DFT results

| Crystal | System | Theory | Remark | Binding energy with respect to a gas-phase SH radical, positive when bound, with charge q = 0 before and after [eV] | Binding energy of SH (positive for bound) referenced to the free SH radical, EF at the valence-band maximum of Si0.75Ge0.25 [eV] | Energy to remove the bound SH as a free radical, with EF at mid-gap of Si0.75Ge0.25 [eV] | Binding energy (positive if bound) relative to a free SH radical, Fermi level at the CBM of Si0.75Ge0.25 [eV] |
|---|---|---|---|---|---|---|---|
| a Si dangling bond (backed by three Si) with added SH near the interface of SiO2 on Si0.75Ge0.25(001) strained to Si | 0.8 Å into the Si0.75Ge0.25 from interface 2 | HISS | one site in one model; the site was built around H, so may be tight; a lower structure may be missing; its depth differs with its charge; not checked against measurements | 2.40 | 2.40 | 2.40 | 2.23 |